Simulation summary

formula, system, theory, remark, ¹⁷O quadrupole coupling C_Q (eQV_zz/h) [MHz]
a-InGaZnO4 model prepared by cooling at 270 K/ps, "O atom (bonded to 1 In, 2 Ga and 1 Zn; 3.36 Å from the defect) at interstitial H (charge +1; as a hydroxyl; nearest metals Ga at 2.4 Å, Zn at 2.5 Å, Zn at 2.6 Å, In at 2.9 Å and Zn at 2.9 Å)", LAK on r2SCAN geometries, such values missed their lab check; a learned potential made the glass; includes a lasting rearrangement of the glass, 1.54